Q: What does r2SCAN shifted to the HSE06 gap give for LiC2O2 [C2/m, No. 12]?
A: The refractive index at long wavelengths is 1.80, the electronic permittivity is 3.24, the refractive index at 589 nm is 1.86, the birefringence at long wavelengths is 0.486, the birefringence at 589 nm is 0.550 and the Abbe number is 17.